1. W2Zr3 (No. 139): HSE06 V/N 19.9 Å^3/atom